| crystal | space group | theory | remark | energy relative to the Pnma structure [meV/atom] |
|---|---|---|---|---|
| Ca2SiO4 | P63mc | DFT (LDA) | doubtful: it includes the strain energy of another functional's geometry | 245.1 |